Computed values

compound & symmetry & case & theory & remark & result \\
\hline
hexagonal BaBr$_{2}$ & P$\bar{6}$2m & ε = +3% along [1$\bar{1}$00], all other strain components zero & PET-OMat-S+D3(BJ) (machine-learned potential) & - & strain energy 4.164 meV per atom; uniaxial stress (tension positive) 1.261 GPa \\
chalcopyrite CuTlTe$_{2}$ & - & -1.5% (001) biaxial strain & HSE & - & strain energy 2.473 meV per atom; mean in-plane stress (negative in compression) -0.851 GPa \\
Ga3AlPAs3 & P3m1 & -1% biaxial strain in the (0001) plane & r2SCAN+D4 & - & strain energy 2.618 meV per atom; mean in-plane stress (negative in compression) -1.953 GPa \\
TaIrGe & F$\bar{4}$3m & -1% (110) biaxial strain & r²SCAN & - & strain energy 4.135 meV per atom; mean in-plane stress (negative in compression) -3.775 GPa \\
Cu2HgPbS4 & I-42m & +1% biaxial strain in the (001) plane & PET-OMat-S (machine-learned potential) & - & strain energy 0.733 meV per atom; mean in-plane stress (negative in compression) 0.537 GPa \\
Ba$_{2}$SrO$_{3}$ & Immm & ε = +3% along [010], all other strain components zero & SevenNet-0 (machine-learned potential) & - & strain energy 5.760 meV per atom; uniaxial stress (tension positive) 2.829 GPa \\
GaAl4AsSb4 & R3m & +3% biaxial strain in the (0001) plane, other dimensions held & TM & - & strain energy 20.38 meV per atom; mean in-plane stress (negative in compression) 3.705 GPa \\
D022 NbPd$_{3}$ & - & -1% (110) biaxial strain & PET-OMat-S (machine-learned potential) & - & strain energy 3.268 meV per atom; mean in-plane stress (negative in compression) -3.404 GPa \\
hcp Mg & P6$_{3}$/mmc & ε = -3.6% along [11$\bar{2}$0], all other strain components zero & r2SCAN+D3(BJ) & doubtful & strain energy 7.579 meV per atom \\
MgHg2ZnSe4 & R3m & +1.6% uniaxial strain along [0001] & r²SCAN & - & strain energy 1.428 meV per atom; uniaxial stress (tension positive) 1.074 GPa \\
In$_{3}$AlP$_{3}$As & Amm2 & (010) in-plane biaxial strain of +2.4%, no out-of-plane cell relaxation & r2SCAN+D3(BJ)-ATM & - & strain energy 14.58 meV per atom; mean in-plane stress (negative in compression) 3.743 GPa \\
ZrPtSSe$_{3}$ & P3m1 & (0001) in-plane biaxial strain of +2.25%, no out-of-plane cell relaxation & rVV10 & - & strain energy 11.43 meV per atom; mean in-plane stress (negative in compression) 3.335 GPa \\